DFT results

Crystal & Symmetry & System & Theory & Remark & Result \\
\hline
amorphous InGaZnO4 (cooled at 270 K/ps) & - & Zn atom (bonded to 4 O; 2.83 Å from the defect) at interstitial H (charge +1; as a hydroxyl; nearest metals Zn at 2.3 Å, In at 2.5 Å, Zn at 2.8 Å, In at 2.9 Å and Zn at 3.1 Å) & LAK on r²SCAN geometries & such values missed their lab check; a learned potential made the glass & quadrupole coupling C_Q of ⁶⁷Zn 27.0 MHz \\
freestanding (011)-oriented Hf0.5Zr0.5O2 thin film 8 cation layers thick, cut from the ferroelectric orthorhombic Pca2_1 phase & - & polar axis c, Hf and Zr in alternate planes, with 4 H2O taken up on each face per 37 Å² cell & r²SCAN+rVV10 & not checked against measurements & spacing between cation layers 1 and 2 (counted from the polarization's positive face) 1.629 Å; spacing between cation layers 2 and 3 (counted from the polarization's positive face) 1.858 Å; spacing between cation layers 3 and 4 (counted from the polarization's positive face) 1.778 Å; spacing between cation layers 4 and 5 (counted from the polarization's positive face) 1.828 Å; spacing between cation layers 5 and 6 (counted from the polarization's positive face) 1.774 Å; spacing between cation layers 6 and 7 (counted from the polarization's positive face) 1.785 Å \\
zirconium silicate (ZrSiO4) & No. 141 & fluorine-hydrogen pair (F(O)–H(i)), in its lowest form at each charge & DFT-r2SCAN & the supercell may bias an open shell's anisotropy; not checked against measurements & slope of the formation energy with tensile biaxial strain in the (001) plane (charge -1, Fermi level at the valence band top) -69 meV/%; slope of the formation energy with tensile strain under uniaxial stress along [100] (charge -1, Fermi level at the valence band top, minimum over orientations) -46 meV/%; slope of the formation energy with tensile strain under uniaxial stress along [100] (charge -1, Fermi level at the valence band top, maximum over orientations) -20 meV/% \\
TaI2* → TaI* + I* on the Si-terminated TaSi2(10-12) surface & - & - & rev-vdW-DF2 & this method missed its lab check; the surface itself rearranges & activation barrier from the adsorbed reactant 0.27 eV \\
2,2,6,6-tetramethyl-3,5-heptanedione (enol) adsorbed on W(110), with half a layer of O in threefold hollows (2×1) & - & coverage 0.59 per nm², intact & rev-vdW-DF2 & - & shortest bond from adsorbate O to surface W 2.22 Å \\
reaction Rh(EtCp)* + O* → Rh(cyclo[C(CHCH3)CHCHCHCH])* + OH* on Rh(211) & - & - & optB88-vdW//rev-vdW-DF2 & the same calculation in rev-vdW-DF2 missed its lab check & activation barrier from the separately adsorbed reactants 1.11 eV \\
gas-phase dissociative ionization e⁻ + SiCl3(NHMe) → SiCl3 + NHMe⁺ (rearranged) + 2 e⁻ & - & - & PBE0-D3(BJ)//ωB97X-D3(BJ) & not checked against measurements & thermochemical threshold energy at 0 K 10.32 eV \\
asymmetric 46.4° grain boundary (12 -11 5)/(16 -3 -5) (Σ29) in bcc Mo & - & - & DFT-r2SCAN & - & radius of the largest interstitial hole, to the nearest nucleus 2.16 Å \\
reaction SiH4* → SiH3* + H* on Ni-terminated δ-Ni2Si(100) (axes b < a < c) precovered with 1.9 (EtCp) per nm² & - & 1.57 nm² cell & harmonic transition-state theory on RPBE//rev-vdW-DF2 & it may split as it lands & log10 of the forward rate constant in s⁻¹ (200 °C) 8.8; log10 of the forward rate constant in s⁻¹ (300 °C) 9.6; log10 of the forward rate constant in s⁻¹ (400 °C) 10.2 \\
HBr adsorbed on hydroxylated α-Al2O3(0001) with 15.3 × 10¹⁴ bridging OH per cm² & - & coverage 0.73 per nm², intact & rev-vdW-DF2//r²SCAN+rVV10 & not checked against measurements; at best metastable, as a reacted form is lower in r2SCAN+rVV10 & adsorption energy (negative if bound) -0.33 eV \\
non-crystalline SiO2 with 4.1 surface OH groups per square nanometer & - & HfCl4 adsorbed on a full inhibitor layer of pivalic acid (bound by tBuCOOH + OH* → C5H9O2* + H2O; 2.8 per nm²), 1.45 nm² cell & rev-vdW-DF2//r²SCAN+rVV10 & not checked against measurements; one patch of a glass that a learned potential made; the slab has a lower form & molecular adsorption energy (negative if bound) -0.79 eV \\
V_O near the SiO2/GaN interface on the polar faces of GaN & - & 3.6 Å into the amorphous SiO2 from interface 1, the Ga face, (0001), of GaN against SiO2, at a site bonded to 2 Si, Fermi level at the VBM of GaN, against O2 molecules & HISS & one site in one model; a nearby site is lower; a lower state of another sort isn't counted; not checked against measurements & formation energy (charge +1) 3.59 eV \\
dissociation of gaseous AlCl3(OH2) into AlCl3 and H2O & - & - & PBE0-D3(BJ)//ωB97X-D3(BJ) & not checked against measurements & bond dissociation energy at 0 K 1.11 eV \\
AlB2-type TaB2 & P6/mmm & - & DFT-r2SCAN & not checked against measurements & squared Drude plasma energy (along a) 85.0 eV²; squared Drude plasma energy (along c) 92.2 eV² \\
amorphous indium zinc oxide with an atomic In:Zn ratio of 1:5 & - & Zn atom (neighbours O at 1.96, 2.02 and 2.03 Å; H at 1.66 Å; nearest metal Zn at 2.83 Å; 1.66 Å from the defect) at an O vacancy holding one H (charge +1; as H on metal; the missing O was bonded to 4 Zn; nearest metals Zn at 2.0 Å, Zn at 2.1 Å, Zn at 2.2 Å, Zn at 2.6 Å and Zn at 3.6 Å) & HSE06 ΔSCF on r²SCAN geometries & not checked against measurements; a learned potential made the glass; includes a lasting rearrangement of the glass; without the cell's charged background, about 0.2 eV higher per unit of positive charge & core-level Zn 2p binding-energy shift (relative to its element's mean in the defect-free film) 0.32 eV \\
In3AlAs4 & No. 215 & substitutional nickel impurity at the aluminum site (NiAl), an ordered alloy & DFT-HSE06 & - & distance from the Ni atom to its nearest neighbour, As (charge 0) 2.37 Å; displacement of the Ni atom from the lattice site (charge 0) 0.02 Å; distance from the Ni atom to its nearest neighbour, As (charge -1) 2.42 Å; displacement of the Ni atom from the lattice site (charge -1) 0.14 Å \\